Simulation summary

We ran r2SCAN on Sc$_{2}$La$_{2}$Si$_{2}$N [I4/mmm] and found that its near-Fermi-level density of states (DOS, window half-width ≈ 0.2 eV) is 0.846 states/eV per atom.
We ran AM05+SOC on L12 Cu$_{3}$Al [Pm$\bar{3}$m] and found that its near-Fermi-level density of states (DOS, window half-width ≈ 0.2 eV) is 0.299 states/eV per atom.